Calculated properties

We ran DFT (PBEsol) on TaAgAl (Imma) and found that its bulk modulus K is 170 GPa.
When NaAuTe (P63mc) is calculated with PET-MAD-S 1.6 (machine-learned potential) (remark: doubtful), the bulk modulus K is 35 GPa.